## YAu4Ga (P2/m)
r2SCAN results
states at the Fermi level: 0.35 per eV per atom

## BaTeS3 (Pnma)
r2SCAN+rVV10 shifted to the HSE06 gap results
onset of direct absorption at 1 per μm: 3.02 eV
calculated onset above band gap: 0.34 eV
onset of direct absorption at 10 per μm: 3.20 eV
direct absorption at 589 nm: 0.00 per μm
efficiency of an ideal solar cell 0.5 μm thick by direct absorption: 3.9 %

## Pd2CuAl3 (P4/mmm, no. 123)
r2SCAN results
interband ε2 (3 eV): 12
interband ε2 (5 eV): 5.6

## Nb5Pt4Au (P4/mmm, no. 123)
r2SCAN results
elastic constant (C11): 422 GPa
elastic constant (C12): 94.7 GPa
elastic constant (C13): 177 GPa
elastic constant (C33): 376 GPa
elastic constant (C44): 148 GPa
elastic constant (C66): 52.3 GPa

## Ca2ZnGe2 (C2/m)
r2SCAN results
remark: metallic, and in good metals electrons carry most of the heat
bulk over shear modulus: 1.37
longitudinal sound speed: 5.03 km/s
transverse sound speed: 3.06 km/s
mean sound speed: 3.38 km/s
Debye temperature: 359 K
minimum lattice thermal conductivity: 0.79 W/(m K)

## Co10AlB3 (Fm-3m, no. 225)
r2SCAN results
volume: 9.9 Å³/atom

## C18H32N8O2 (P-1, no. 2)
r2SCAN+rVV10 results
elastic constant (C44): 7.4 GPa
elastic constant (C55): 9.7 GPa
elastic constant (C66): 7.6 GPa
elastic constant (C14): 0.7 GPa
elastic constant (C15): 0.5 GPa
elastic constant (C16): -3.8 GPa

## Mg3Zr2Ga3 (Pmmm, no. 47)
r2SCAN results
states at the Fermi level: 0.34 per eV per atom

## KSrCuI4 (P21/m, no. 11)
r2SCAN+rVV10 results
quadrupole coupling size (Sr): 30.1 MHz
highest NQR line (Sr): 4.85 MHz
field gradient Vzz (Cu): -0.23 ×10²¹ V/m²
field gradient's asymmetry (Cu): 0.98
quadrupole coupling size (Cu): 1.20 MHz
highest NQR line (Cu): 0.692 MHz

## Sr3NiC4 (C2/m, no. 12)
r2SCAN results
elastic constant (C11): 146 GPa
elastic constant (C12): 14.4 GPa
elastic constant (C13): 53.9 GPa
elastic constant (C22): 98.2 GPa
elastic constant (C23): 33.4 GPa
elastic constant (C33): 87.0 GPa

## Cs2LiAlCl6 (P-3m1, no. 164)
HSE06 results
calculated least direct gap: 6.24 eV
calculated band gap with spin-orbit coupling: 6.24 eV

## C15H13FN2O3 (P-1)
r2SCAN+rVV10 results
electrons per atom (filled shells, N 2p): 3.6
band centre from the valence band top (filled shells, N 2p): -6.44 eV
electrons per atom (filled shells, F 2p): 5.3
band centre from the valence band top (filled shells, F 2p): -6.22 eV